Simulation summary

[r2SCAN meta-GGA] intermetallic Ti6RhZn (Pm-3): electrons per atom (filled shells, Ti 3d) = 3.0, band centre from the Fermi level (filled shells, Ti 3d) = -1.34 eV, electrons per atom (filled shells, Rh 4d) = 8.3, band centre from the Fermi level (filled shells, Rh 4d) = -2.95 eV, electrons per atom (filled shells, Zn 3d) = 9.9, band centre from the Fermi level (filled shells, Zn 3d) = -7.12 eV
[r2SCAN+rVV10] TaRbOBr4 (C2): electron effective mass = 2.00 electron masses
[r2SCAN meta-GGA] SrAg9Bi2 (R-3m): mean Bader charge (Sr) = 1.45 e, mean Bader charge (Ag) = -0.17 e, mean Bader charge (Bi) = 0.06 e
[r2SCAN meta-GGA] calcium mercury titanium oxide CaHgTi2O6 (C2/c): mean Bader charge (Ca) = 1.65 e, mean Bader charge (Hg) = 1.03 e, mean Bader charge (Ti) = 2.27 e, mean Bader charge (O) = -1.20 e
[r2SCAN meta-GGA] intermetallic Ti5Mn4 (P-3m1): resistivity times mean free path along worst axis = 18.5 ×10⁻¹⁶ Ω m², spin polarisation of current = -3 %
[r2SCAN meta-GGA] intermetallic Pt2FeGa (I4/mmm): elastic constant (C11) = 279 GPa, elastic constant (C12) = 205 GPa, elastic constant (C13) = 155 GPa, elastic constant (C33) = 303 GPa, elastic constant (C44) = 70.6 GPa, elastic constant (C66) = 119 GPa
[HSE06 hybrid DFT] lithium cerium scandium selenide Li3Ce2ScSe6 (C2/m): calculated least direct gap = 2.88 eV
[r2SCAN+U+rVV10 shifted to the HSE06 gap] francium lithium molybdenum iodide Fr2LiMoI6 (Fm-3m): refractive index at long wavelengths = 2.09, electronic permittivity = 4.37, refractive index at 589 nm = 2.21, onset of direct absorption at 1 per μm = 2.93 eV, calculated onset above band gap = 0.50 eV, onset of direct absorption at 10 per μm = 3.16 eV
[r2SCAN+SOC] intermetallic TiCo4Ga (F-43m): spin magnetisation = 0.94 T
[HSE06 hybrid DFT] IrO5P (C2/c): calculated band gap = 0.00 eV
[r2SCAN meta-GGA] SrAu5 (F-43m): electrons per atom (filled shells, Au 5d) = 9.8, band centre from the Fermi level (filled shells, Au 5d) = -4.58 eV
[r2SCAN meta-GGA] lanthanum copper zinc silicide La3Cu2Zn2Si4 (Immm): states at the Fermi level per eV per atom of its element (La 5d) = 0.75, states at the Fermi level per eV per atom of its element (La 4f) = 0.075, states at the Fermi level per eV per atom of its element (Cu 3d) = 0.11, states at the Fermi level per eV per atom of its element (Zn 3d) = 0.017, states at the Fermi level per eV per atom of its element (Si 3p) = 0.23
[r2SCAN meta-GGA] intermetallic LaCo2Ga5 (Immm): resistivity times mean free path along worst axis = 23.9 ×10⁻¹⁶ Ω m²
[r2SCAN meta-GGA] lanthanum iridium oxide LaIr2O6 (P-31m), Ir-193 Moessbauer spectrometry: isomer shift against Ir metal (Ir) = -0.57 mm/s
[r2SCAN+U] cesium neptunium fluoride Cs2NpF8 (I4/mmm): magnetic moment = 0.09 μB per atom
[r2SCAN+rVV10] Tl6TeS2 (P31m): distance to the next valence band = 0.21 eV